Calculated properties

PBEsol run on Ag2 Ba1 Ga3 [P6/mmm] finished: phonon-limited resistivity at 300 K = 22.0 μΩ cm
r2SCAN run on Mg3RhAg2 [P4/mmm] finished: formation energy = -0.32 eV per atom
r2SCAN run on ordered MgGa₁.₅Al₀.₅O₄ [R3m], (0001) in-plane biaxial strain of -1.5% finished: energy relative to the unstrained cell = 5.981 meV/atom, mean in-plane stress, positive in tension = -6.487 GPa
r2SCAN+D3(BJ)-ATM+SOC run on Ag3 Pt1 [Pm-3m] finished: volume = 16.4 Å³ per atom
r2SCAN+rVV10 run on S2 Se4 V2 Zr1 [C2] (remark: without LO-TO splitting) finished: highest zone-center phonon = 339 cm⁻¹
HSE06 run on Mo1 W5 [P4/mmm] finished: volume = 15.8 Å³ per atom
PBEsol+D3 run on Mg5 O6 Zn1 [P-3m1], pressurized to 5 GPa finished: volume = 9.1 Å³ per atom
PBEsol run on Ag1 Se4 Sr2 Y1 [P2/m] (remark: doubtful) finished: mean electronic relative permittivity = 7.295, long-wavelength refractive index (mean over directions) = 2.701